Crystal & Case & Theory & Remark & Projectile nearest-neighbour distance after 68.4 fs [Å] \\
\hline
reconstructed amorphous SiO$_{2}$ with F & one impact of a neutral 25 eV H atom, incidence along the surface normal, impact parameter 0.56 Å with respect to F at 1.4 Å depth and 0.92 Å with respect to Si at 2.3 Å depth, surface temperature 0 K, depth counted downward from the top host atom & r2SCAN molecular dynamics & one trajectory, not a mean; a learned potential made the glass & 3.11 \\